First-principles data

* LaTlTe$_{2}$ [P4/mmm]: r²SCAN+rVV10 energy of formation -1.20 eV/atom
* CrCuRbF$_{6}$ [Pnma]: r²SCAN+rVV10 energy of formation -2.75 eV/atom
* CoFeRe$_{2}$Si$_{2}$ [Ama2]: r²SCAN energy of formation -0.21 eV/atom
* FeLiSi$_{2}$O$_{6}$ [P2$_{1}$]: r²SCAN+U energy of formation -2.55 eV/atom